We ran r²SCAN on an O atom (bonded to 2 In, 1 Ga and 1 Zn; 3.39 Å from the defect) at an O vacancy holding one H (charge -1; as H on metal; the missing O was bonded to 2 In and 2 Zn; nearest metals Zn at 1.7 Å, Zn at 1.9 Å, In at 2.7 Å, In at 2.7 Å and Ga at 3.2 Å) in a-InGaZnO4 obtained at a quenching rate of 270 K ps⁻¹ (remark: such values missed their lab check; a learned potential made the glass; metals trap two of the electrons, and in HSE06 such forms are almost never as stable as charge +1; includes a lasting rearrangement of the glass) and found that its ¹⁷O NMR quadrupolar coupling parameter C_Q is -2.10 MHz and its asymmetry parameter η of the electric field gradient tensor is 0.41.